Simulation summary

r2SCAN-D4//ωB97X-D3(BJ) gives the unimolecular gas-phase decomposition of MgH(NiPr₂) to MgH + NiPr₂ (remark: not checked against measurements) a 0 K bond dissociation energy of 2.83 eV.

RPBE//r2SCAN+rVV10 gives the reaction AlCl3 → AlCl2* + Cl* (dissociative adsorption) on clean anatase (101) face of TiO₂ (simulation box cross-sectional area: 1.16 nm2) (remark: r2SCAN+rVV10 missed its lab check on barriers) a transition-state energy above the adsorbed reactants of 0.89 eV, a ΔE‡ relative to separated reactants of -0.37 eV and a ΔE‡_rev of 0.46 eV.

DD-PBE0 on HSE06 geometries gives Ga-site vanadium in IGZO (space group P2/m) (Ga/Zn order: rows, defect charge: 0, spin S: 1, approx. point group: Cs) a spin population summed over all Ga atoms of 0.01 electrons, a spin population summed over all In atoms of 0.01 electrons, a spin population summed over all O atoms of 0.12 electrons, a spin population summed over all V atoms of 1.85 electrons and a spin population summed over all Zn atoms of 0.01 electrons.

r2SCAN meta-GGA predicts that a free-standing 0.68 nm thick (111) film of ScAl (space group Pm-3m) (7 atomic layers, both faces Al-terminated) (remark: not checked against measurements) has an excess energy with respect to bulk at 0 K with metallic aluminum as the reference for surplus atoms of 0.559 eV atom⁻¹ and a surface energy per nominal area at 0 K (excess atoms referenced to Al metal) of 1.59 J/m2.

r2SCAN meta-GGA gives an extra Au atom in organosilicate glass (SiCOH) with CH₂ as a quarter of its bridges (charge state 0, averaged over the lowest-energy site in each cell) (remark: not checked against measurements; the glass is a bond-switching model) a solution energy referenced to bulk Au of 2.94 eV and a solution energy referenced to the isolated Au atom of -0.49 eV.

DFT (PBEsol) predicts that charge-compensated Ba-doped tetragonal Hf₀.₅Zr₀.₅O₂ (P42/nmc) with Ba on 3.12% of cation sites and vacancies on 1.56% of O sites (epitaxially strained to the (001) plane of the polar phase at 0% biaxial strain, in its own lowest-energy orientation, single Zr₁₆Hf₁₅BaO₆₃ SQS) (remark: the same calculation in r2SCAN+rVV10 missed its lab check; the tetragonal cell is distorted, and is tetragonal only on average) has a total energy difference with respect to the Pca2_1 ferroelectric film of 52.9 meV per formula unit.

RPBE//r2SCAN+rVV10 predicts that the reaction N-AlEt2* + NH3 + NH3 → N-AlEt(NH2)* + C2H6 + NH3 (co-reactant's ligand exchange; following N-H* + AlEt3 → N-AlEt2* + C2H6; the grafted Al is bonded to one N and two NH2 of the surface) on β-Si₃N₄(0001) surface with 6.0 NH₂/nm² and 6.0 NH/nm² (simulation box cross-sectional area: 1.50 nm2) (remark: not checked against measurements) has a reaction energy with reactants and products at infinite separation of -1.36 eV, an energy of the separated products relative to the separated reactants for the best site identified of -1.45 eV, a ΔE (separated reactants → adsorbed products, before desorption) of -1.19 eV and an energy of desorption of both gaseous products of -0.18 eV.

transition-state theory on HSE06-D3(BJ)//r2SCAN+rVV10 gives the reaction O-H* + InMe3 → O-InMe2* + CH4 (first ligand exchange) on α-quartz SiO2(10-10) with 7.6 vicinal silanols per nm² (1.31 nm² cell) (remark: r2SCAN+rVV10 missed its lab check on barriers) a log k (base 10, s⁻¹) referenced to the adsorbed state, T = 300 °C of 8.9 and a log k (base 10, s⁻¹) referenced to the adsorbed state, T = 400 °C of 9.4.

DFT (PBEsol) gives H/1T-HfSe₂ monolayer (single adatom) (remark: not checked against measurements) a ΔE_ads from the free atom (negative = exothermic) of -1.435 eV.

PBEsol on HSE06 geometries predicts that Al on Si's site next to B on Si's site in HfSiO4 (space group I41/amd) (charge -1, spin 1/2, about Cs symmetry, nucleus: Hf with 8 O at 2.07 to 2.31 Å, 2.31 Å from the atom with the most spin) (remark: the isotropic part lacks core polarization) has a ¹⁷⁷Hf isotropic hyperfine parameter a_iso of -9.26 MHz and a ¹⁷⁷Hf anisotropic hyperfine parameter b (A∥ = a + 2b) of -0.41 MHz.

PBEsol (partly with r2SCAN force constants) + T-matrix and Boltzmann transport predicts that interstitial Al in zinc-blende GaSb (space group F-43m) (charge +1, no free-carrier scattering, 1e20 defects/cm³) (remark: the same calculation in r2SCAN missed its lab check on dopants that give free carriers; the defect's scattering is probably a little low; from a small supercell, whose images affect the defect strongly; the host's gap nearly or wholly closes in this functional) has a LTC at room temperature with a 20 nm boundary MFP of 3.09 W/(m·K), a LTC at room temperature with a 100 nm boundary MFP of 5.92 W/(m·K) and a LTC at room temperature with a 1000 nm boundary MFP of 11.4 W/(m·K).

r2SCAN on HSE06 geometries gives the complex formed by Y-site Ge and O-site F (Ge_Y–F_O) in bixbyite yttria (charge -1, spin 1/2, on the Y site with 6 O at a mean 2.28 Å, about C1 symmetry, nucleus: O with 1 Ge at 1.92 Å and 3 Y at 2.26 to 2.42 Å, 1.92 Å from the atom with the most spin) (remark: in a test radical the isotropic part was over 25% off the all-electron value) an isotropic ¹⁷O HFCC of -10.9 MHz and a uniaxial hyperfine constant b of the oxygen-17 nucleus (A∥ = a + 2b) of -7.00 MHz.

optB88-vdW//rev-vdW-DF2 gives Ni(tmeda) adsorbed on Si-terminated NiSi2(111) precovered with 5.2 Cl per nm² (1.15 nm² cell, tmeda: tetramethylethylenediamine) (remark: the same calculation in rev-vdW-DF2 missed its lab check on clean surfaces) an energy of formation from Ni(s), CH₄(g), NH₃(g) and H₂(g) of 3.54 eV and a change in E_ads with respect to the pristine surface (positive = less strongly bound) of -0.25 eV.

r2SCAN meta-GGA gives O at an interstitial site in amorphous Ga-Zn oxide (Ga:Zn = 1:2 at. ratio) (site whose relaxed q = 0 state is a peroxy group, bonds in Å: first O to Ga 1.89 and Zn 1.98, second O to Zn 1.96 and 1.98) (remark: a learned potential made the glass; not checked against measurements, and a related check on crystals missed; a single hole may be bound too weakly; one site in one model; includes a lasting rearrangement of the glass; a lower form of another sort isn't counted) an E_CBM - E(-/2-) of 1.42 eV and an E(-/2-) - E_VBM of 0.27 eV.

rev-vdW-DF2 gives the band of the Si-H stretch of SiH bonded to three Si (one mode per cell) at the reacting site before the step Cl* + H* → HCl(g) (at two top atoms that face each other across a trough (Ge-Cl and Ge-H)) on Si(110) surface with all other sites capped by H (computational cell 1.3 nm² in area) a bond length averaged over the stretching bonds of 1.502 Å.

rev-vdW-DF2 predicts that CH₂CCH(a) → CHCCH(a) + H(a) on TiN(100)-N/Ti has a C–H distance in the transition state, breaking bond of 1.47 Å, a rigid-slab imaginary frequency at the first-order saddle point, given as a positive number of 1265 1/cm, a net charge on the adsorbate at the saddle point (Bader partitioning) of -0.63 e and a zero-point energy correction to the forward activation energy of -0.16 eV.